Simulation summary

Compound	System	Theory	Remark	Result
H-covered Si(001)-2×1	reaction Si3H8(g) + H* → Si2H5* + SiH4(g) (exchange with a surface group; the molecule's Si atom gives one of its own H atoms to the leaving group, and takes the surface's) at a surface Si atom, 2.36 nm² cell	r2SCAN+rVV10	not checked against measurements	adsorption energy before reaction (negative if bound) -0.42 eV; ΔE_rxn from the separated reactants to the separated products -0.36 eV; reaction energy ΔE, separated reactants → adsorbed products (before desorption) -0.52 eV; energy cost of desorbing the gaseous product from the surface 0.16 eV
SiO2(101) (α-cristobalite, 4.9 single silanols/nm²)	reaction O-H* + InCl3 → O-InCl2* + HCl (first ligand exchange), 1.63 nm² surface cell	RPBE//r2SCAN+rVV10	not checked against measurements	reactant adsorption energy (negative if bound) -0.50 eV; ΔE_rxn (separated reactants → separated products) 0.47 eV; energy of the separated products relative to the separated reactants for the best site identified 0.29 eV; ΔE (separated reactants → adsorbed products, before desorption) 0.37 eV; ΔE for desorption of the volatile product 0.09 eV
(2×1)-reconstructed Si0.5Ge0.5(100) surface with each dimer atom terminated by one hydrogen atom	etch step (*Ge)(*GeH)(*Si)SiH + HCl(g) → (*Ge)(*GeH)SiHCl + *SiH (HCl breaking the Si-Si back bond), Si site with initial bond lengths Si–H 1.49 Å, Si–Si 2.36 Å, Si–Ge 2.40 and 2.45 Å, cleavage of the 2.36 Å bond, 1.22 nm² surface cell	r2SCAN+rVV10	not checked against measurements; one random arrangement of the alloy	reactant adsorption energy (negative if bound) -0.18 eV; E(product) − E(separated reactants) -0.34 eV
β-Si3N4(0001) surface with 6.0 NH2/nm² and 6.0 NH/nm²	reaction Hf-N-H* + BCl3 → Hf-N-BCl2* + HCl (next cycle's ligand exchange; following N-H* + HfCl4 → N-HfCl3* + HCl and then N-HfCl3* + NH3 → N-HfCl2(NH2)* + HCl and then N-HfCl2(NH2)* + NH3 → N-HfCl(NH2)2* + HCl and then N-HfCl(NH2)2* + NH3 → N-Hf(NH2)3* + HCl; the grafted Hf is bonded to one N and two NH2 of the surface), surface cell area 1.50 nm²	rev-vdW-DF2//r2SCAN+rVV10	not checked against measurements	adsorption energy before reaction (negative if bound) -2.23 eV; ΔE_rxn from the separated reactants to the separated products -1.60 eV; reaction energy ΔE, separated reactants → adsorbed products (before desorption) -2.13 eV; energy cost of desorbing the gaseous product from the surface 0.53 eV
fivefold-coordinated site on ScF3(100)	ligand transfer F* + Si(CH3)4 → CH3* + SiF(CH3)3, which hands CH3 to a top Sc atom (originally bonded to 5 F), surface unit cell of 1.62 nm²	r2SCAN+rVV10	not checked against measurements	adsorption energy before reaction (negative if bound) -0.85 eV; reaction energy before product desorption, relative to the separated reactants 0.09 eV; overall reaction energy for the lowest-energy surface structure found, separated reactants to separated products 1.17 eV
hydroxylated monoclinic-phase ZrO2 (001), bridging OH site density 7.5 per nm²	reaction O-Hf(NEtMe)3* + H2O → O-Hf(NEtMe)2(OH)* + HNEtMe (co-reactant's ligand exchange; following O-H* + Hf(NEtMe)4 → O-Hf(NEtMe)3* + HNEtMe; the grafted Hf is bonded to two O and one OH of the surface), surface cell area 1.07 nm²	RPBE//r2SCAN+rVV10	not checked against measurements	adsorption energy before reaction (negative if bound) -0.24 eV; ΔE_rxn from the separated reactants to the separated products -1.35 eV; ΔE_rxn from the separated reactants to the separated products, at the most favourable site found -2.23 eV; reaction energy ΔE, separated reactants → adsorbed products (before desorption) -0.65 eV; energy cost of desorbing the gaseous product from the surface -0.70 eV
hydroxylated wurtzite ZnO(0001) (5.6 bridging OH nm⁻²)	reaction O-H* + GaMe3 → O-GaMe2* + CH4 (first ligand exchange), surface cell area 1.08 nm²	RPBE//r2SCAN+rVV10	not checked against measurements; a more strongly bound state lies off this path; the polar slab has an unscreened field	adsorption energy before reaction (negative if bound) -0.13 eV
bare amorphous InGaZnO4	etch step CCl4(g) → CCl3 (on 1 Ga and 1 O) + Cl (on 2 Zn) (CCl4 breaking its C-Cl bond), 1.16 nm² cell	HSE06-D3(BJ)//r2SCAN+rVV10	not checked against measurements; one patch of a glass that a learned potential made	adsorption energy before reaction (negative if bound) -0.97 eV; E(product) − E(separated reactants) -3.08 eV
4H-SiC(0001) with bilayer-height steps and H termination away from the reaction site	reaction C3H8(g) → CH(CH3)2* + H* (dissociative adsorption) at two neighbouring atoms of a step's edge (bare C and bare C), surface cell area 2.62 nm²	r2SCAN+rVV10	not checked against measurements	adsorption energy before reaction (negative if bound) -0.26 eV; energy of the product relative to the separated reactants -1.98 eV
clean Ge(001)-(2×1) under +1.5% biaxial strain	reaction SiH3CH3(g) → SiH2CH3* + H* (dissociative adsorption) at the two atoms of one dimer (bare Ge and bare Ge), surface cell area 2.64 nm²	rev-vdW-DF2//r2SCAN+rVV10	not checked against measurements	adsorption energy before reaction (negative if bound) -0.40 eV; energy of the product relative to the separated reactants -1.24 eV
hydroxylated α-Al2O3(0001), with 15.3 bridging OH per nm²	reaction O-H* + AlMe2(OiPr) → O-AlMe2* + iPrOH (first ligand exchange), 1.37 nm² surface cell	rev-vdW-DF2//r2SCAN+rVV10	not checked against measurements	reactant adsorption energy (negative if bound) -2.04 eV; ΔE_rxn (separated reactants → separated products) -0.54 eV; energy of the separated products relative to the separated reactants for the best site identified -0.96 eV; ΔE (separated reactants → adsorbed products, before desorption) -1.83 eV; ΔE for desorption of the volatile product 1.28 eV